DFT results

Task: estimate the LAK on r2SCAN geometries result for a Ga atom (bonded to 3 O and 1 H; to 4 O without the defect; 1.70 Å from the defect) at an O vacancy holding one H (charge +1; as H on metal; the missing O was bonded to 3 Ga; nearest metals Ga at 1.7 Å, Ga at 1.9 Å, Ga at 2.8 Å, Ga at 2.9 Å and Ga at 3.2 Å) in amorphous Ga2O3 (remark: such values missed their lab check; a learned potential made the glass).
Answer: C_Q (e²qQ/h) of ⁷¹Ga 28.5 MHz

Q: What does LAK on r2SCAN geometries give for a Ga atom (bonded to 4 O at 1.81 to 1.94 Å) in non-crystalline In-Ga oxide of metal composition In:Ga = 1:5 (pristine structure from quench run 7) (remark: such values missed their lab check; a learned potential made the glass)?
A: The C_Q (e²qQ/h) of ⁷¹Ga is 16.7 MHz.

Q: What does r2SCAN give for a Ga atom (bonded to 5 O; 3.58 Å from the defect) at interstitial H (charge +1; as a hydroxyl; nearest metals Ga at 2.5 Å, Ga at 2.6 Å, Ga at 2.6 Å, Ga at 2.7 Å and Ga at 3.3 Å) in non-crystalline Ga-Zn oxide of metal composition Ga:Zn = 5:1 (remark: such values missed their lab check; a learned potential made the glass; includes a lasting rearrangement of the glass)?
A: The C_Q (e²qQ/h) of ⁷¹Ga is 14.7 MHz and the EFG tensor asymmetry is 0.48.

Q: What does LAK on r2SCAN geometries give for a Ga atom (with a share of the trapped electrons; neighbours O at 1.85 and 1.95 Å; nearest metal Zn at 2.43 Å; 3.57 Å from the defect) at interstitial H (charge -1; as a hydroxyl; nearest metals Ga at 2.4 Å, Zn at 2.4 Å, Zn at 2.5 Å, Ga at 3.0 Å and Ga at 3.4 Å) in non-crystalline Ga-Zn oxide of metal composition Ga:Zn = 2:1 (remark: such values missed their lab check; a learned potential made the glass; metals trap two of the electrons; includes a lasting rearrangement of the glass)?
A: The C_Q (e²qQ/h) of ⁷¹Ga is 46.5 MHz and the EFG tensor asymmetry is 0.85.